Within CCSD(T)//ωB97X-D3(BJ), the gas-phase dissociative electron attachment e⁻ + V(O)Me → VMe⁻ + O (remark: not checked against measurements; some of this molecule's thresholds have a large triples correction) is found to have a thermochemical threshold energy at 0 K of 5.95 eV.
Within CCSD(T)//ωB97X-D3(BJ), the gas-phase DEA channel BH3(OH2) + e⁻ → BH2(OH2)⁻ (as loosely bound fragments) + H (remark: not checked against measurements) is found to have a thermochemical threshold energy at 0 K of 0.84 eV.
Within r2SCAN-D4//ωB97X-D3(BJ), the gas-phase dissociative ionization e⁻ + WCl5(NHMe) → WCl4(NHMe) + Cl⁺ + 2 e⁻ (remark: not checked against measurements) is found to have a thermochemical threshold energy at 0 K of 15.35 eV.
the gas-phase ion-pair formation e⁻ + GaCl2(OH) → GaCl(OH)⁺ + Cl⁻ + e⁻ was studied in CCSD(T)//ωB97X-D3(BJ) (remark: not checked against measurements), where its thermochemical threshold energy at 0 K equals 8.67 eV.
the gas-phase ion-pair formation e⁻ + SiF2(OtBu) → SiF(OtBu)⁺ + F⁻ + e⁻ was studied in PBE0-D3(BJ)//ωB97X-D3(BJ) (remark: not checked against measurements), where its thermochemical threshold energy at 0 K equals 10.22 eV.
the gas-phase dissociative electron attachment e⁻ + SOF2 → SF2 + O⁻ was studied in CCSD(T)//ωB97X-D3(BJ) (remark: not checked against measurements), where its thermochemical threshold energy at 0 K equals 4.10 eV.
Within B2GP-PLYP-D3(BJ)//ωB97X-D3(BJ), the gas-phase dissociative ionization e⁻ + SeCl(NEtMe) → Se(NEtMe)⁺ + Cl + 2 e⁻ (remark: not checked against measurements) is found to have a thermochemical threshold energy at 0 K of 10.00 eV.
formation of the NH2⁺ fragment ion via e⁻ + As(NH2) → As + NH2⁺ + 2e⁻ in the gas phase was studied in CCSD(T)//ωB97X-D3(BJ) (remark: not checked against measurements; a ground state's spin is unsure), where its thermochemical threshold energy at 0 K equals 13.62 eV.
Within ωB97M-V//ωB97X-D3(BJ), the gas-phase dissociative ionization e⁻ + RuCl3Br → RuCl2Br⁺ + Cl + 2 e⁻ (remark: not checked against measurements; a ground state's spin is unsure) is found to have a thermochemical threshold energy at 0 K of 11.96 eV.
the gas-phase dissociative ionization e⁻ + Al(MeCp)Me2 → AlMe2⁺ + MeCp + 2 e⁻ was studied in PBE0-D3(BJ)//ωB97X-D3(BJ) (remark: not checked against measurements), where its thermochemical threshold energy at 0 K equals 9.45 eV.
Within CCSD(T)//ωB97X-D3(BJ), the gas-phase dissociative ionization e⁻ + SiF3(NEtMe) → SiF2(NEtMe)⁺ + F + 2 e⁻ (remark: not checked against measurements) is found to have a thermochemical threshold energy at 0 K of 14.02 eV.
the gas-phase dissociative ionization e⁻ + InMe2(O2CH) → InMe(O2CH) + CH3⁺ + 2 e⁻ was studied in ωB97M-V//ωB97X-D3(BJ) (remark: not checked against measurements), where its thermochemical threshold energy at 0 K equals 12.55 eV.
the gas-phase dissociative ionization e⁻ + Si(allyl)H3 → SiH3 + allyl⁺ + 2 e⁻ was studied in B2GP-PLYP-D3(BJ)//ωB97X-D3(BJ) (remark: not checked against measurements), where its thermochemical threshold energy at 0 K equals 11.00 eV.
the electron-impact fragmentation of La(OH)3 gas into the positive ion La(OH)2⁺ and the negative ion OH⁻ was studied in r2SCAN-D4//ωB97X-D3(BJ) (remark: not checked against measurements), where its thermochemical threshold energy at 0 K equals 8.35 eV.
Within CCSD(T)//ωB97X-D3(BJ), the gas-phase ion-pair formation e⁻ + SiH2(OEt) → SiH(OEt)⁺ + H⁻ + e⁻ (remark: not checked against measurements) is found to have a thermochemical threshold energy at 0 K of 9.91 eV.
the reaction HfCl(OH)3(g) + e⁻ → HfCl(OH)2⁻(g) + OH(g) was studied in CCSD(T)//ωB97X-D3(BJ) (remark: not checked against measurements), where its thermochemical threshold energy at 0 K equals 4.85 eV.
Within r2SCAN-D4//ωB97X-D3(BJ), the gas-phase reaction e + Si(SiH3)Cl3 → Si(SiH3)Cl2 + Cl⁺ + 2e (remark: not checked against measurements) is found to have a thermochemical threshold energy at 0 K of 17.52 eV.
Within PBE0-D3(BJ)//ωB97X-D3(BJ), the gas-phase dissociative ionization e⁻ + SiMeI → SiMe + I⁺ + 2 e⁻ (remark: not checked against measurements) is found to have a thermochemical threshold energy at 0 K of 13.47 eV.
the gas-phase dissociative ionization e⁻ + SiPhCl3 → SiCl3⁺ + Ph + 2 e⁻ was studied in r2SCAN-D4//ωB97X-D3(BJ) (remark: not checked against measurements), where its thermochemical threshold energy at 0 K equals 11.99 eV.
Within ωB97M-V//ωB97X-D3(BJ), the gas-phase reaction e + CoHCl → CoCl + H⁺ + 2e (remark: not checked against measurements; unsure, as CCSD(T) disagrees) is found to have a thermochemical threshold energy at 0 K of 16.05 eV.
the gas-phase dissociative electron attachment e⁻ + HfCpF → HfCp⁻ + F was studied in B2GP-PLYP-D3(BJ)//ωB97X-D3(BJ) (remark: not checked against measurements; spin-contaminated), where its thermochemical threshold energy at 0 K equals 6.66 eV.
the gas-phase dissociative electron attachment e⁻ + MoO2(OMe)2 → MoO2(OMe)⁻ + OCH3 was studied in PBE0-D3(BJ)//ωB97X-D3(BJ) (remark: not checked against measurements), where its thermochemical threshold energy at 0 K equals 2.33 eV.
the gas-phase ion-pair formation e⁻ + CrOBr2 → CrBr2⁺ + O⁻ + e⁻ was studied in r2SCAN-D4//ωB97X-D3(BJ) (remark: not checked against measurements), where its thermochemical threshold energy at 0 K equals 12.73 eV.
Within B2GP-PLYP-D3(BJ)//ωB97X-D3(BJ), the gas-phase dissociative ionization e⁻ + SnCl4(NCMe) → SnCl3(NCMe)⁺ + Cl + 2 e⁻ (NCMe: acetonitrile) (remark: not checked against measurements) is found to have a thermochemical threshold energy at 0 K of 10.10 eV.
Within CCSD(T)//ωB97X-D3(BJ), the gas-phase dissociative ionization e⁻ + CFClBr → CFBr⁺ + Cl + 2 e⁻ (remark: not checked against measurements) is found to have a thermochemical threshold energy at 0 K of 12.36 eV.
electron-impact dissociative attachment of PdOCl gas forming PdO and Cl⁻ was studied in PBE0-D3(BJ)//ωB97X-D3(BJ) (remark: not checked against measurements), where its thermochemical threshold energy at 0 K equals -0.40 eV.
Within CCSD(T)//ωB97X-D3(BJ), TaCl3⁻ formation by electron attachment to gas-phase TaCl4 with loss of a neutral chlorine atom (remark: not checked against measurements; a ground state's spin is unsure) is found to have a thermochemical threshold energy at 0 K of 2.96 eV.
Within r2SCAN-D4//ωB97X-D3(BJ), the negative-ion formation pathway Sb(OH) + e⁻ → OH⁻ + Sb in the gas phase (remark: not checked against measurements) is found to have a thermochemical threshold energy at 0 K of 1.43 eV.
Within r2SCAN-D4//ωB97X-D3(BJ), the gas-phase ion-pair formation e⁻ + SiH2(SMe) → SiH(SMe)⁺ + H⁻ + e⁻ (remark: not checked against measurements) is found to have a thermochemical threshold energy at 0 K of 10.00 eV.
Within ωB97M-V//ωB97X-D3(BJ), the gas-phase dissociative ionization e⁻ + SnCl2(OiPr) → SnCl2 + OiPr⁺ (rearranged) + 2 e⁻ (remark: not checked against measurements) is found to have a thermochemical threshold energy at 0 K of 6.95 eV.
the gas-phase dissociative ionization e⁻ + HfCpF2 → HfF2 + Cp⁺ + 2 e⁻ was studied in ωB97M-V//ωB97X-D3(BJ) (remark: not checked against measurements; the spin-orbit correction may lower a closed shell slightly too much), where its thermochemical threshold energy at 0 K equals 12.57 eV.
Within ωB97M-V//ωB97X-D3(BJ), the gas-phase dissociative ionization e⁻ + SiH3(OSiMe3) → SiH3⁺ + OSiMe3 + 2 e⁻ (remark: not checked against measurements) is found to have a thermochemical threshold energy at 0 K of 13.48 eV.